Calculated properties

Ge-doped rocksalt Al0.75Sc0.25N with Ge on 18.8% of cation sites and charge-compensating cation vacancies on 6.25%, unstressed, disorder represented by a single Al24Sc12Ge9N48 quasirandom cell by DFT-LDA (remark: not checked against measurements) -> a 4.171 Å
bare monoclinic ZrO2(-111), etch step F2(g) → F (on 1 O and 1 Zr) + F (on 1 Zr) (F2 breaking its F-F bond), 1.33 nm² cell by r²SCAN+rVV10 (remark: not checked against measurements) -> energy change on forming the product from the separated reactants -2.47 eV
perovskite SrTiO3, (001) film at +3% biaxial strain, space group Ima2, pseudocubic axes a ≤ b by PBEsol on r²SCAN+rVV10 geometries (remark: not checked against measurements) -> site-averaged aa component of the O Born effective charge tensor -2.79 e, average Born effective charge of O along the b axis -2.79 e, ⟨Z*cc⟩ of O -3.15 e
In-Ga-Zn oxide (amorphous, 5:1:6 metal atomic ratio), O atom (bonded to 2 In and 2 Zn; 2.92 Å from the defect) at interstitial H (charge -1; as a hydroxyl; nearest metals Zn at 2.3 Å, Zn at 2.3 Å, Zn at 2.5 Å, In at 2.6 Å and Ga at 2.7 Å) by r2SCAN meta-GGA (remark: not checked against measurements; a learned potential made the glass; it may ionize in a larger cell; metals trap two of the electrons, and in HSE06 such forms are almost never as stable as charge +1; includes a lasting rearrangement of the glass; without the cell's charged background, about 0.2 eV higher per unit of positive charge; with the core hole its sign may differ) -> initial-state O 1s core-level binding energy shift relative to the O average in the defect-free film -0.37 eV, defect-induced initial-state shift in the O 1s binding energy of the same atom -0.81 eV